With rev-vdW-DF2//r2SCAN+rVV10, we obtain for the reaction 1/2 F2(g) → F(surface) on (110) face of W carrying half a monolayer of O adatoms in threefold hollows with 2×1 periodicity, following adsorptive uptake of 10.6 F per nm² (1.13 nm² supercell) (remark: r2SCAN+rVV10 missed its lab check; a rebuilt layer, which a real surface needn't reach) a mean differential reaction energy over the range from zero to this coverage of -3.49 eV and a mean ΔE_rxn from 7.1 nm⁻² up to this coverage of -3.21 eV.